Calculations on SnGe7 [No. 156] with SevenNet-0 (machine-learned potential) yield a volume of 25.4 Å³/atom.